DFT results

Within r2SCAN + SOC, p-type conduction in full-Heusler Ba2AuSb (remark: The undoped crystal's own electrons and holes change the coefficient by 10 μV/K or more up to 10¹⁹ per cm³ at 900 K, and the second set's often at heavier doping and lower temperature too. Those values hang on the gap, and on giving electrons and holes the same relaxation time. r2SCAN usually makes a gap too narrow. HSE06 gives these bands a gap of 0.90 eV) is found to have an absolute Seebeck coefficient S(T = 300 K) at doping level N = 1e+18 cm⁻³ of 524 uV/K, an absolute Seebeck coefficient S(T = 300 K) at doping level N = 1e+19 cm⁻³ of 328 uV/K, an absolute Seebeck coefficient S(T = 300 K) at doping level N = 1e+20 cm⁻³ of 150 uV/K and an absolute Seebeck coefficient S(T = 300 K) at doping level N = 1e+21 cm⁻³ of 66 uV/K. OsSbTe in P2_1/c, no. 14 (at T = 600 K) was studied in r2SCAN, where its frequency at 50% cumulative lattice thermal conductivity equals 71 1/cm and its frequency at 90% cumulative lattice thermal conductivity equals 134 1/cm. Within r2SCAN+U and HSE06, MgMnGa2O6 in R3, no. 146 (remark: signs depend on the cell's orientation) is found to have a piezoelectric strain constant d11 of -2.3 pC/N, a piezoelectric strain constant d14 of 1.8 pC/N, a piezoelectric strain constant d15 of -2.5 pC/N, a piezoelectric strain constant d22 of -0.6 pC/N, a piezoelectric strain constant d31 of -0.7 pC/N and a piezoelectric strain constant d33 of 0.4 pC/N. Within r2SCAN + SOC, p-type conduction in Ca2GeSe3 in Immm, no. 71 is found to have a highest power factor normalised by the relaxation time at 300 K of 55 ×10¹⁰ W/(m K² s), a highest power factor normalised by the relaxation time at 600 K of 85 ×10¹⁰ W/(m K² s) and a highest power factor normalised by the relaxation time at 900 K of 96 ×10¹⁰ W/(m K² s). TlMo3Te3 in P6_3/m, no. 176 was studied in HSE06 + SOC, where its electrical conductivity per relaxation time σ/τ of the undoped material at 300 K equals 47 ×10¹⁸ per Ω m s, its electrical conductivity per relaxation time σ/τ of the undoped material at 600 K equals 52 ×10¹⁸ per Ω m s and its electrical conductivity per relaxation time σ/τ of the undoped material at 900 K equals 53 ×10¹⁸ per Ω m s. vanadium(II) selenide in P6_3/mmc, no. 194 (at T = 300 K) was studied in r2SCAN, where its frequency below which phonons contribute 50% of κ_L in 100 nm grains equals 120 1/cm and its frequency below which phonons contribute 90% of κ_L in 100 nm grains equals 183 1/cm. Within r2SCAN+rVV10 and r2SCAN, ZnIn2SeS3 in P1, no. 1 is found to have a k²_max (thickness-shear mode) of 3.3 %, a maximum clamped-film piezoelectric constant e_31,f of 0.33 C/m² and a largest energy harvesting figure of merit e_31,f²/ε of 1.2 GPa. Within r2SCAN and r2SCAN+rVV10, TlBi2Cl7 in P-1, no. 2 is found to have a static dielectric constant ε_0 of 21.8.